DFT results

r2SCAN gives Ti3CrRh2 (space group #65) a net spin moment of 0.00 μB per atom. r2SCAN predicts that MnRu5Ga6 (space group #71) has a net spin moment of 0.00 μB per atom. r2SCAN+U predicts that Ac2MgMoO6 (space group P-1) has a net spin moment of 0.00 μB per atom. r2SCAN predicts that ScFe6Zn6 (space group #71) has a net spin moment of 1.03 μB per atom. r2SCAN+rVV10 gives CrRuSb6 (space group C2/m) a net spin moment of 0.42 μB per atom. r2SCAN+U predicts that ZnCrSnF6 (space group #9) has a net spin moment of 0.44 μB per atom. r2SCAN+U gives MnIn2GaO6 (space group #1) a net spin moment of 0.00 μB per atom. r2SCAN gives CaY5In4 (space group #123) a net spin moment of 0.00 μB per atom. r2SCAN predicts that Fr2AmF8 (space group #139) has a net spin moment of 0.27 μB per atom. r2SCAN gives Ti4InBi (space group #65) a net spin moment of 0.00 μB per atom. r2SCAN gives Sc2Mn3Si (space group C2) a net spin moment of 0.00 μB per atom. r2SCAN predicts that Pd4Ag (space group R-3m) has a net spin moment of 0.25 μB per atom. r2SCAN gives Mn2PdAu (space group Pmmm) a net spin moment of 0.00 μB per atom. r2SCAN+U gives NaTl2V3F12 (space group #166) a net spin moment of 0.33 μB per atom. r2SCAN gives NbVCrMn (space group #216) a net spin moment of 0.18 μB per atom. r2SCAN predicts that FeNiAl2 (space group #123) has a net spin moment of 0.00 μB per atom. r2SCAN predicts that NbVCr (space group Imma) has a net spin moment of 0.00 μB per atom. r2SCAN+U gives ferrous niobate (FeNb2O6) (space group #60) a net spin moment of 0.00 μB per atom. r2SCAN predicts that Mn2Co4Ga2C (space group #139) has a net spin moment of 1.11 μB per atom. r2SCAN+rVV10 gives CsUPo2 (space group P63/mmc) a net spin moment of 0.75 μB per atom. r2SCAN+U predicts that InCrF6 (space group R-3) has a net spin moment of 0.38 μB per atom. r2SCAN predicts that K2EuP4O12 (space group I-4) has a net spin moment of 0.37 μB per atom. r2SCAN gives VRu2P (space group #63) a net spin moment of 0.00 μB per atom. r2SCAN+U+rVV10 gives Rb6MnCl8 (space group Fm-3m) a net spin moment of 0.33 μB per atom.